First-principles data

formula  space group  system  method  remark  result
a-In-Zn-O (cation ratio In:Zn = 1:2)  -  H atom (neighbours Zn at 1.66 Å (which has 4 O), Zn at 1.67 Å (3 O); nearest O at 2.50 and 2.58 Å) at an O vacancy holding one H (charge +1; as H on metal; the missing O was bonded to 5 Zn; nearest metals Zn at 1.9 Å, Zn at 2.0 Å, Zn at 2.1 Å, Zn at 2.4 Å and Zn at 2.5 Å)  DFT (r2SCAN)  such values missed their lab check, which had only other elements; a learned potential made the glass  C_Q (e²qQ/h) of ²H 0.063 MHz; quadrupolar asymmetry parameter ηQ 0.41
amorphous In-Ga-Zn oxide (In:Ga:Zn = 5:1:3)  -  Zn atom (neighbours O at 1.94, 1.96 and 1.97 Å; H at 1.64 Å; nearest metal Zn at 2.89 Å; 1.64 Å from the defect) at an O vacancy holding one H (charge -1; as H on metal; the missing O was bonded to 2 In and 2 Zn; nearest metals In at 1.6 Å, In at 2.0 Å, Zn at 2.1 Å, Zn at 3.2 Å and Zn at 3.5 Å)  r2SCAN ΔSCF  not checked against measurements; a learned potential made the glass; metals trap two of the electrons, and in HSE06 such forms are almost never as stable as charge +1; without the cell's charged background, about 0.2 eV higher per unit of positive charge  ΔBE(Zn 2p) relative to the Zn mean in the defect-free film 0.11 eV
a Si vacancy near the interface of nitrided SiO2 on the polar faces of 4H-SiC  -  3.8 Å into the 4H-SiC from interface 2, the C face, (000-1), of 4H-SiC against nitrided SiO2, at a site bonded to 4 C, Fermi level at the VBM of 4H-SiC, against Si  HISS  one site in one model; not checked against measurements  formation energy (q = -1) 9.87 eV; formation energy (q = -2) 12.70 eV; formation energy (q = -3) 15.97 eV; formation energy (q = -4) 19.89 eV
hydroxylated wz-ZnO(0001) with 5.6 bridging OH per nm²  -  reaction O-SnCl3* + H2O → O-SnCl2(OH)* + HCl (co-reactant's ligand exchange; following O-H* + SnCl4 → O-SnCl3* + HCl; the grafted Sn is bonded to one O and one OH of the surface), 1.08 nm² cell  transition-state theory on HSE06-D3(BJ)//r2SCAN+rVV10  r2SCAN+rVV10 missed its lab check on barriers; a higher saddle may lie on the way; the barrier may be largely the molecule's release from another site; the polar slab has an unscreened field; the products lie above the transition state; the saddle may be that of another motion  common logarithm of the barrier-crossing frequency per free site, in s⁻¹, from the gas at 1 Torr and 300 °C 0.6; common logarithm of the barrier-crossing frequency per free site, in s⁻¹, from the gas at 1 Torr and 400 °C 0.9; log10(k/s⁻¹) from the adsorbed state at 100 °C -6.5; log10(k/s⁻¹) from the adsorbed state at 200 °C -2.2; log10(k/s⁻¹) from the adsorbed state at 300 °C 0.7; log10(k/s⁻¹) from the adsorbed state at 400 °C 2.7
a-Ga-Zn-O (cation ratio Ga:Zn = 2:1)  -  O atom (bonded to 2 Ga and 1 Zn; 3.77 Å from the defect) at an O vacancy with one H 2.8 Å away (charge -1; as H on metal; the missing O was bonded to 2 Ga and 1 Zn; the metals nearest to the vacant site are Ga at 1.5 Å, Ga at 1.5 Å, Zn at 2.6 Å, Ga at 3.5 Å and Zn at 3.5 Å)  HSE06 on r2SCAN geometries  such values missed their lab check; a learned potential made the glass; metals trap two of the electrons  NQCC C_Q for ¹⁷O 5.40 MHz
bare Cu(111)  -  reaction Cl* + AlMe2* → AlMe2Cl (ligand's removal by a reducing agent's fragment; following AlMe2Cl → AlMe2* + Cl*; the grafted Al is bonded to three Cu of the surface), 0.88 nm² cell  rev-vdW-DF2//r2SCAN+rVV10  not checked against measurements; no saddle was found  overall energy barrier including desorption (largest rise from any state to a later one) 0.97 eV
Rh(C₂H₄)₂(acac) on Rh(111) with 15.9 Zn atoms nm⁻² preadsorbed  -  1.57 nm² cell, acac: acetylacetonate  optB88-vdW//rev-vdW-DF2  the same calculation in rev-vdW-DF2 missed its lab check on clean surfaces; it may split as it lands; it binds differently on the clean surface  change in adsorption energy relative to the clean surface (positive = weaker binding) 1.46 eV
beta-Ga2O3  C2/m  Fe on Ga's site next to Li on Ga's site, in its lowest form at each charge  DD-r2SCAN  the supercell may bias an open shell's anisotropy; not checked against measurements  lowest eigenvalue of the elastic dipole tensor in charge state 0 (positive for lattice expansion) -1.7 eV; second-largest principal component of the elastic dipole tensor for charge state 0 (positive if the defect expands the lattice) 0.7 eV; P1 in the 0 charge state (elastic dipole principal values ordered P1 ≥ P2 ≥ P3, positive for dilatation of the crystal) 1.9 eV
IrO₂  #136  La impurity, rich limits set by the pure elements or spontaneous vacancies, ignoring other compounds  DFT (r2SCAN)  this method missed its lab check; this route is in doubt  equilibrium activation energy Q for diffusion via Ir vacancies in the Ir-rich limit, measured from its lowest-energy site 7.39 eV; equilibrium Ea for Ir-vacancy-assisted diffusion from the ground-state site, O-rich 4.53 eV
CaTiO₃ (perovskite, 8 f.u. cell, 4 La in place of Ca, 4 Sc in place of Ti)  -  one quasi-random cell, stress-free, space group P1, pseudocubic axes a ≤ b ≤ c  DFT-PBEsol  the same calculation in r2SCAN+rVV10 missed its lab check; the perovskite cell's tilts and polarity may come from its cation order; the cell is polar, so this may be a frozen ferroelectric's response  soft-mode wavenumber along a 133 cm⁻¹; soft-mode frequency along the b axis 101 cm⁻¹; ω_soft (E ∥ c) 162 cm⁻¹; ratio of the soft-mode dielectric strength to the ionic permittivity along a 0.14; soft-mode dielectric strength normalised to the sum over all polar phonons (E ∥ b) 0.28; fraction of the c-axis ionic permittivity due to the soft mode 0.14
wurtzite AlN  -  cobalt in an interstitial position, charge -1, no free-carrier scattering, 1e20 defects/cm³, averaged over directions  HSE06 (partly with r2SCAN force constants) + T-matrix and Boltzmann transport  the same calculation in r2SCAN missed its lab check on dopants that give free carriers; the defect's scattering is probably a little low; from a small supercell, whose images affect the defect strongly  LTC at 300 K with the defect modelled as massless and altering only the interatomic force constants 195 W/(m K)
porous organosilicate glass (SiCOH) with two methyl groups to three Si (modelled as Si27C18O45H54)  -  reaction Si-O + CH3OH → Si-OCH3 + H-O of one molecule with one Si-O bond, at one 1.61 Å bond picked as typical, with the attacked Si bonded to 4 O, and the leaving O to 2 Si at an angle of 143° to the bond  r2SCAN+rVV10  not checked against measurements; the glass is a bond-switching model  reactant complex energy with respect to the isolated molecule and the empty glass -0.52 eV
zinc-blende ZnS  #216  chlorine in an interstitial position, in the lowest form on its migration path  hybrid DFT (HSE06)  a rival form or path lies close; not checked against measurements  lowest principal elastic dipole moment at charge +1 and EF = Ev (positive sign: defect expands the lattice) 10.2 eV; elastic dipole tensor, middle principal component, q = +1, EF at VBM, positive if the defect expands the lattice 13.0 eV; largest elastic dipole eigenvalue at charge +1, Fermi energy at the valence-band maximum (positive if the lattice expands) 19.4 eV
NbN  #187  manganese hopping between interstitial positions  DFT (r2SCAN)  not checked against measurements  migration energy for three-dimensional diffusion 2.90 eV; solution energy at the highest saddle point, relative to bulk Mn 9.99 eV
rearranged, initially bare m-ZrO₂(001) slab with O replaced at an areal density of 2.8 nm⁻² by 2 Cl per O  -  removal of one surface atom as ZrCl4(g), 1.07 nm² cell  RPBE//r2SCAN+rVV10  not checked against measurements; a rebuilt layer, which a real surface needn't reach; an upper bound  removal energy at the easiest site found, with any ligands taken from the surface 1.70 eV
amorphous Ta2O5  -  reaction Ta-O + H2S → Ta-SH + H-O of one molecule with one Ta-O bond, at one 2.02 Å bond picked as typical, with the attacked Ta bonded to 6 O, and the leaving O to 2 Ta at an angle of 167° to the bond  r2SCAN on r2SCAN+rVV10 geometries  barely checked against measurements; a learned potential made the glass; probably about 0.2 eV too low, to judge by coupled cluster on molecules; the search is unsure in glasses with a metal; the attacked bond doesn't fully break  transition-state energy relative to the gas-phase molecule and pristine glass 2.95 eV
a-Ga-Zn-O (cation ratio Ga:Zn = 1:1)  -  O atom (bonded to 2 Ga and 2 Zn; to 2 Ga and 1 Zn without the defect; 2.59 Å from the defect) at interstitial H (charge -1; as H on metal; nearest metals Ga at 1.6 Å, Zn at 2.2 Å, Ga at 2.5 Å, Zn at 2.9 Å and Zn at 3.0 Å)  HSE06 on r2SCAN geometries  such values missed their lab check; a learned potential made the glass; usually not the lowest form at this charge  NQCC C_Q for ¹⁷O 3.48 MHz
3C-SiC  F-43m  C on Si's site next to a vacancy of Si, 3C polytype, charge -1, spin 3/2, about Cs symmetry, nucleus: Si with 4 C at 1.83 to 1.91 Å, 5.13 Å from the atom with the most spin  r2SCAN on HSE06 geometries  the isotropic part lacks core polarization  A_iso(²⁹Si) 8.33 MHz; axial component b of the ²⁹Si hyperfine tensor (A∥ = a + 2b) 0.10 MHz
bare Ta(110) surface  -  W atom (in Cl3W; bonded to 3 Cl, and to 4 Ta of the surface) of the adsorbed product of the step WCl4* → WCl3* + Cl* (earlier: WCl5 dissociates at its bond to Cl), coverage 0.81 per nm²  PBEsol ΔSCF on r2SCAN+rVV10 geometries  its lab check passed, but had no case like this; its calibration, in a metal, may not carry over; the product may have lower forms; less sure for a transition metal in a compound  EB(W 4f7/2) (EF = 0, calibrated to one experimental line) 30.89 eV
2H-MoS₂  #194  fluorine dopant on a sulfur site next to a niobium dopant on a molybdenum site, 2H polytype, at the measured lattice, charge 0, atom: S with 2 Mo at 2.41 to 2.42 Å and 1 Nb at 2.43 Å, 2.4 Å from the defect  r2SCAN ΔSCF  such values missed their lab check, which had only other elements  S 2p binding energy shift with respect to the pristine bulk -0.23 eV; initial-state S 2p binding-energy shift with respect to the pristine crystal -0.27 eV; ΔEB(S 2p) due to final-state effects (vs. the pristine host) 0.04 eV
oxidation of the Si–Si bond in the silicon cluster model SiF₃-SiH₃ by ClO⁻ in aqueous solution  -  3 further explicit waters, etchant at 1 mol/L, multistep oxidation  ωB97M-V/SMD//B3LYP-D4  this method missed its lab check; the change with temperature is unreliable; only the oxidant's O transfer was searched, and its Cl transfer may be much faster  Gibbs free energy barrier at 80 °C (largest rise from the reactants or any preceding minimum) 61.5 kJ/mol; per-bond log10 TST rate (rate in s⁻¹) for 1 M etchant at T = 80 °C 3.8
Zr₂Al₂O₇ glass  -  reaction Zr-O + NH3 → Zr-NH2 + H-O of one molecule with one Zr-O bond, at one 2.02 Å bond picked as typical, with the attacked Zr bonded to 7 O, and the leaving O to 1 Al and 2 Zr at angles of 106° and 121° to the bond  r2SCAN+rVV10  this method missed its lab check on reaction energies; a learned potential made the glass; other bonds change too; the search is unsure in glasses with a metal; the attacked bond doesn't fully break; includes a lasting rearrangement of the glass  ΔEr with respect to the isolated gas molecule and the empty glass host (exothermic if < 0) 2.05 eV
amorphous Al2O3 with 7.2 OH per nm²  -  Zr atom (bonded to 4 N, and to O of the surface) of intact adsorbed Zr(NEtMe)4, coverage 0.45 per nm²  r2SCAN ΔSCF on r2SCAN+rVV10 geometries  not checked against measurements; one small patch, and a learned potential made the glass; the surface is metastable, as it has a lower form; at best metastable, as a reacted form is lower; a bond of the surface opens; less sure for a transition metal in a compound  core-level Zr 3d5/2 binding-energy shift (relative to Zr bonded to 4 N in gaseous Zr(NEtMe)4) 0.79 eV; initial-state part of the Zr 3d5/2 shift (relative to Zr bonded to 4 N in gaseous Zr(NEtMe)4) 1.44 eV; final-state (screening) part of the Zr 3d5/2 shift (relative to Zr bonded to 4 N in gaseous Zr(NEtMe)4) -0.65 eV
HCOOH(ads) → HCOO(ads) + H(ads) on Ru(0001) at a CH₂CHCHCH₂ precoverage of 2.0 nm⁻²  -  1.02 nm² cell  harmonic transition-state theory on r2SCAN+rVV10//rev-vdW-DF2  the same calculation in rev-vdW-DF2 missed its lab check on clean surfaces' barriers; any barrier to entering the layer is left out  log10 of the reactive uptake coefficient at 300 °C, excluding site blocking by the layer 0.0
In₂O₃ in the amorphous phase  -  O atom (bonded to 4 In; 3.45 Å from the defect) at interstitial H (charge -1; as a hydroxyl; nearest metals In at 2.6 Å, In at 2.7 Å, In at 2.7 Å, In at 2.7 Å and In at 2.9 Å)  LAK on r2SCAN geometries  such values missed their lab check; a learned potential made the glass; it may ionize in a larger cell; metals trap two of the electrons, and in HSE06 such forms are almost never as stable as charge +1  NQCC C_Q for ¹⁷O -1.01 MHz
S diffusion into the Mo(111) surface  -  1.9 S atoms/nm², from its most stable site on the surface to that 2.15 to 4.3 Å deep  BEEF-vdW on rescaled rev-vdW-DF2 geometries  not checked against measurements; the saddle leads to a state with a displaced host atom  overall classical barrier height (ZPE excluded) 6.56 eV
*Al(C₂H₅)F₂ → *Al(C₂H₅)F + *F on the Al/Ru-terminated RuAl(110) facet  -  -  RPBE//rev-vdW-DF2  -  barrier height from the adsorbed reactant to the transition state 0.52 eV; transition-state energy relative to the gas-phase reactant -0.17 eV
bixbyite Y₂O₃  -  vanadium dopant on an yttrium site, charge +2, on the Y site with 6 O at 2.25 to 2.33 Å  DFT (r2SCAN)  such values missed their lab check  O 1s BE(defective) − BE(pristine), initial state only, 2-atom mean for the lower-valued of 2 kinds of site at 1.8 Å from the defect centre 1.93 eV; initial-state ΔEB(O 1s) w.r.t. perfect crystal (avg. of 2 atoms at r = 1.8 Å from defect center, higher-valued of 2 site types at this r) 2.17 eV; O 1s core-electron binding energy shift ΔCEBE referenced to defect-free bulk (initial-state model, mean of 2 atoms at a distance of 2.6 Å from the defect centre) 0.27 eV
Mo((CH3)3CN)2(N(CH3)2)2 adsorbed on Si-terminated tetragonal MoSi2(112) precovered with 4.8 H per nm²  -  1.65 nm² cell  rev-vdW-DF2  -  d(Mo_ads–Si_surf), shortest 2.83 Å; shortest Mo(adsorbate)–Mo(surface) bond length 3.07 Å; d(N_ads–Si_surf), shortest 1.76 Å; longest carbon-carbon bond length in the adsorbate 1.54 Å; maximum Mo–N bond distance in the adsorbate 2.47 Å; maximum C–N bond distance in the adsorbate 1.50 Å
N_O near the a-HfO₂/a-InGa₃Zn₂O₈ interface  -  5.5 Å into the amorphous HfO2 from interface 1, at a site bonded to 4 Hf, Fermi level at the VBM of amorphous InGa3Zn2O8, against N2 molecules and O2 molecules  HISS  one site in one model; includes a wider rearrangement of the stack; not converged with the cell's size; not checked against measurements  formation energy (q = +5) -9.43 eV; formation energy (q = +4) -7.05 eV
a shorted capacitor of wurtzite Al0.86Sc0.14N (0001) between Ir(111) electrodes  -  8 cation planes thick, ordered alloy with zigzag chains of the rarer cation, fcc Ir strained to fit the film, abrupt single-domain model, planes counted from the interface that the polarization points away from  r2SCAN+rVV10  not checked against measurements  average cation charge from Bader analysis in cation layer 1 2.32 e; average cation charge from Bader analysis in cation layer 2 2.32 e; average cation charge from Bader analysis in cation layer 3 2.32 e; average cation charge from Bader analysis in cation layer 4 2.32 e; average cation charge from Bader analysis in cation layer 5 2.32 e; average cation charge from Bader analysis in cation layer 6 2.32 e
β-Si₃N₄(0001) with surface densities of 6.0 nm⁻² for NH₂ and 6.0 nm⁻² for NH  -  band of the bend of NH bonded to two Si (the highest in wavenumber of 3 such; one mode per cell) at the reacting site after the step N-H* + B2H6 → N-B2H5* + H2, 1.5 nm² cell  DFT-PBEsol  not checked against measurements; the product may have lower forms  IR intensity per cell with the field normal to the surface 12 km/mol